Simulation summary

At the DFT (r2SCAN) level, a skutterudite CoSb₃(100) slab (no spin) (remark: may be polar) shows a specific surface energy of 0.92 J/m2. At the the study of a defect (r2SCAN+rVV10, against HSE06's band edges) level, Rh on Si's site in AgCuCdSiTe4 (I-4) shows an energy of formation of the defect with the Fermi energy at the gap centre, in the growth limit that favours it of 2.09 eV.